DFT results

SiO2 (Pna21), (100) surface, 10.3 Å film; PBE; surface energy γ 1.91 J/m^2; vs experiment: SiO2 (amorphous): mean surface energy 0.259 J/m² (296 K, surface in air, HF solution calorimetry)
ZrNbZn2 (Amm2, no. 38), (010) slab, 6.3 Å thick film; PBE; surface energy γ 1.56 J/m^2
Janus SnSSe, atomically thin sheet, number of layers: 2; HSEsol; calculated smallest direct gap 1.877 eV
vacancy-ordered double perovskite Cs2WCl6, (110) slab, 7.2 Å thick film; vdW-DF-C09; electronic density of states near the Fermi level (within about 0.2 eV) 1.560 states/eV per atom
Ti3Be (Immm, no. 71); PBE; D_calc 4.195 g/cm³; mean NN distance 2.535 Å; unit cell dimension a 2.977 Å; length of lattice vector b 4.413 Å; c-axis length 9.196 Å; average distance between Be and its 12 nearest neighbours 2.783 Å
Cd3MgZn2Te6 (P31m, no. 157); LDA; directional harmonic mean hole mass ⟨1/mh*⟩⁻¹ 0.210 m_0; arithmetic mean of the Voigt and Reuss shear moduli 16.78 GPa; VRH-averaged elastic modulus E 44.88 GPa; Hill-averaged Poisson ratio 0.338; polycrystalline P-wave velocity 3.510 km s⁻¹; transverse acoustic velocity vT in polycrystalline form 1.738 km s⁻¹
Sn2GeSi (Cm, no. 8), (010) slab, 5.5 Å thick film; PBEsol; mean NN distance 2.707 Å; slab thickness d between the centres of the outermost atoms 3.706 Å; closest atom–atom distance 2.557 Å
Ag2AuSn (P3m1, no. 156), Cd replacing Ag (Cd_{Ag}) (next to 9 Ag and 3 Sn), Cd doping level: 25%; PBE; electronic density of states near the Fermi level (within about 0.4 eV) 0.326 states/eV per atom